DFT results

- amorphous indium gallium zinc oxide with an atomic ratio of In:Ga:Zn = 1:4:1, Ga atom (neighbours O at 1.89, 1.94, 1.94 and 2.20 Å; H at 1.57 Å; nearest metal Ga at 2.86 Å; 1.57 Å from the defect) at an O vacancy holding two H (charge 0; as two H on metals; the missing O was bonded to 1 In and 2 Ga; nearest metals Ga at 2.1 Å, Ga at 2.4 Å, In at 2.5 Å, Ga at 2.9 Å and Ga at 3.3 Å): HSE06 ΔSCF on r²SCAN geometries (remark: not checked against measurements; a learned potential made the glass) core-level Ga 2p binding-energy shift (relative to its element's mean in the defect-free film) -0.11 eV
- SiO2 on the polar faces of GaN, Ga atom (bonded to 1 H at 1.78 Å and 4 N at 1.98 to 2.02 Å; bonded to the added H; 4.0 Å into the GaN from the interface at the N face (000-1) of GaN) at interstitial H (charge -1; 4.6 Å into the GaN from the interface at the N face (000-1) of GaN) in a stack: HSE06 ΔSCF (remark: atoms' shifts narrowly missed their lab check; one small model of the interface) core-level Ga 2p binding-energy shift (relative to the mean line inside the GaN without the defect) -0.60 eV
- amorphous indium gallium zinc oxide with an atomic ratio of In:Ga:Zn = 1:3:2, Ga atom (neighbours O at 1.82, 1.82 and 1.83 Å; H at 1.69 Å; nearest metal Zn at 2.97 Å; 1.69 Å from the defect) at an O vacancy holding one H (charge +1; as H on metal; the missing O was bonded to 2 In, 1 Ga and 1 Zn; nearest metals Ga at 1.7 Å, In at 2.1 Å, In at 2.6 Å, Zn at 2.6 Å and Ga at 3.7 Å): LAK ΔSCF on r²SCAN geometries (remark: not checked against measurements; a learned potential made the glass; without the cell's charged background, about 0.2 eV higher per unit of positive charge) core-level Ga 2p binding-energy shift (relative to its element's mean in the defect-free film) -0.04 eV
- amorphous indium gallium zinc oxide with an atomic ratio of In:Ga:Zn = 1:2:1, Ga atom (neighbours O at 1.84, 1.87, 2.02 and 2.08 Å; H at 1.60 Å; nearest metal Ga at 3.08 Å; 1.6 Å from the defect) at interstitial H (charge -1; as H on metal; nearest metals Ga at 1.6 Å, Ga at 2.4 Å, Ga at 2.7 Å, Ga at 2.8 Å and Zn at 3.4 Å): LAK ΔSCF on r²SCAN geometries (remark: not checked against measurements; a learned potential made the glass; usually not the lowest form at this charge; without the cell's charged background, about 0.2 eV higher per unit of positive charge) core-level Ga 2p binding-energy shift (relative to its element's mean in the defect-free film) -0.50 eV
- beta-Ga2O3 in C2/m, interstitial O next to interstitial O, charge +2, on the O site with 3 Ga at 1.84 to 1.94 Å, atom: Ga with 4 O at 1.79 to 2.08 Å, 2.6 Å from the defect: HSE06 ΔSCF on r²SCAN geometries (remark: such values missed their lab check, which had only other elements) core-level Ga 2p binding-energy shift (relative to the same site in the perfect crystal) 1.42 eV, core-level Ga 2p binding-energy shift (relative to the mean over Ga's sites in the perfect crystal) 1.46 eV
- low-density amorphous structure of InGaZnO₄ at 5.53 grams per cubic centimetre, Ga atom (neighbours O at 1.84, 1.86, 1.87 and 1.89 Å; nearest metal Zn at 3.05 Å), quenched, defect-free, sample ID 6: HSE06 ΔSCF on r²SCAN geometries (remark: not checked against measurements; a learned potential made the glass) core-level Ga 2p binding-energy shift (relative to its element's mean in the defect-free film) 0.21 eV
- amorphous indium gallium zinc oxide with an atomic ratio of In:Ga:Zn = 1:3:6, Ga atom (with a share of the trapped electrons; neighbours O at 1.84, 1.85 and 2.02 Å; nearest metal Ga at 2.51 Å; 1.67 Å from the defect) at an O vacancy (charge 0; the missing O was bonded to 1 In, 2 Ga and 1 Zn; nearest metals Ga at 1.7 Å, Ga at 1.7 Å, Zn at 1.8 Å, In at 2.7 Å and Ga at 3.2 Å): LAK ΔSCF on r²SCAN geometries (remark: not checked against measurements; a learned potential made the glass) core-level Ga 2p binding-energy shift (relative to its element's mean in the defect-free film) 0.17 eV
- amorphous In-Ga-Zn oxide (In:Ga:Zn = 2:1:1), metal with a share of the trapped electrons at interstitial H (charge -1; with two electrons trapped on metals): HSE06 ΔSCF on r²SCAN geometries (remark: not checked against measurements; a learned potential made the glass; without the cell's charged background, about 0.2 eV higher per unit of positive charge; some sites may ionize in a larger cell; some sites aren't minima in HSE06; most sites include a lasting rearrangement of the glass; most sites are probably less stable than at charge +1) core-level Ga 2p binding-energy shift (relative to its element's mean in the defect-free film, mean over 5 sites where that is Ga) -0.46 eV, core-level Ga 2p binding-energy shift (relative to its element's mean in the defect-free film, lowest of 5 sites where that is Ga) -0.84 eV, core-level Ga 2p binding-energy shift (relative to its element's mean in the defect-free film, highest of 5 sites where that is Ga) -0.15 eV
- indium gallium oxide (amorphous, 3 In per 1 Ga), metal atom (of those within 4 Å) whose 1s level changes most at an O vacancy (charge +2): r²SCAN ΔSCF (remark: not checked against measurements; a learned potential made the glass; without the cell's charged background, about 0.2 eV higher per unit of positive charge; some sites include a lasting rearrangement of the glass) core-level Ga 2p binding-energy shift (relative to its element's mean in the defect-free film, mean over 4 sites where that is Ga) 0.06 eV, core-level Ga 2p binding-energy shift (relative to its element's mean in the defect-free film, lowest of 4 sites where that is Ga) -0.62 eV, core-level Ga 2p binding-energy shift (relative to its element's mean in the defect-free film, highest of 4 sites where that is Ga) 0.43 eV, core-level In 3d binding-energy shift (relative to its element's mean in the defect-free film, mean over 12 sites where that is In) 0.27 eV, core-level In 3d binding-energy shift (relative to its element's mean in the defect-free film, lowest of 12 sites where that is In) -0.18 eV, core-level In 3d binding-energy shift (relative to its element's mean in the defect-free film, highest of 12 sites where that is In) 0.74 eV
- wurtzite GaN in P63mc, P on N's site next to a vacancy of N, charge +3, atom: Ga with 2 N at 1.85 Å and 1 P at 2.17 Å, 2.2 Å from the defect: r²SCAN ΔSCF (remark: such values missed their lab check, which had only other elements) core-level Ga 2p binding-energy shift (relative to the perfect crystal) 1.73 eV, initial-state part of the Ga 2p shift (relative to the perfect crystal) 2.14 eV, final-state (screening) part of the Ga 2p shift (relative to the perfect crystal) -0.41 eV
- amorphous indium gallium zinc oxide with an atomic ratio of In:Ga:Zn = 4:1:1, Ga atom (neighbours O at 1.89, 1.93, 1.94 and 2.05 Å; H at 1.63 Å; nearest metal Zn at 3.18 Å; 1.63 Å from the defect) at an O vacancy holding one H (charge -1; as H on metal; the missing O was bonded to 2 In and 2 Ga; nearest metals Ga at 1.8 Å, Ga at 2.2 Å, In at 2.3 Å, In at 2.3 Å and Ga at 3.4 Å): r²SCAN ΔSCF (remark: not checked against measurements; a learned potential made the glass; the structure isn't a minimum in HSE06; it may ionize in a larger cell; metals trap two of the electrons, and in HSE06 such forms are almost never as stable as charge +1; without the cell's charged background, about 0.2 eV higher per unit of positive charge) core-level Ga 2p binding-energy shift (relative to its element's mean in the defect-free film) -0.05 eV
- amorphous In-Ga oxide (In:Ga = 1:2), Ga atom (neighbours O at 1.77, 1.78 and 1.82 Å; nearest metal Ga at 3.20 Å; 2.11 Å from the defect) at an O vacancy (charge +2; the missing O was bonded to 2 In and 1 Ga; nearest metals Ga at 2.1 Å, In at 2.4 Å, In at 2.7 Å, Ga at 3.0 Å and Ga at 3.4 Å): LAK ΔSCF on r²SCAN geometries (remark: not checked against measurements; a learned potential made the glass; without the cell's charged background, about 0.2 eV higher per unit of positive charge) core-level Ga 2p binding-energy shift (relative to its element's mean in the defect-free film) 1.00 eV
- a-Al₂O₃ on a-In₃GaZn₂O₈, Ga atom (bonded to 6 O at 1.87 to 2.28 Å; 3.1 Å from the defect's centre; at the interface) at an O vacancy (charge 0; 2.8 Å into the amorphous In3GaZn2O8 from the interface) in a stack: HSE06 ΔSCF (remark: atoms' shifts narrowly missed their lab check; one small model of the interface; includes a wider rearrangement of the stack; not converged with the cell's size) core-level Ga 2p binding-energy shift (relative to the same atom without the defect) 0.33 eV
- gallium zinc oxide (amorphous, 1 Ga per 5 Zn), Ga atom (neighbours O at 1.83, 1.84, 1.84 and 1.89 Å; nearest metal Zn at 2.96 Å), quenched, defect-free, sample ID 2: r²SCAN ΔSCF (remark: not checked against measurements; a learned potential made the glass) core-level Ga 2p binding-energy shift (relative to its element's mean in the defect-free film) -0.19 eV
- amorphous indium gallium zinc oxide with an atomic ratio of In:Ga:Zn = 5:1:3, Ga atom (with a share of the trapped electrons; neighbours O at 1.84, 1.91 and 1.92 Å; nearest metal In at 2.84 Å; 1.83 Å from the defect) at an O vacancy (charge 0; the missing O was bonded to 2 In, 1 Ga and 1 Zn; nearest metals Ga at 1.8 Å, In at 2.1 Å, In at 2.1 Å, Zn at 2.5 Å and Ga at 3.5 Å): r²SCAN ΔSCF (remark: not checked against measurements; a learned potential made the glass) core-level Ga 2p binding-energy shift (relative to its element's mean in the defect-free film) -0.34 eV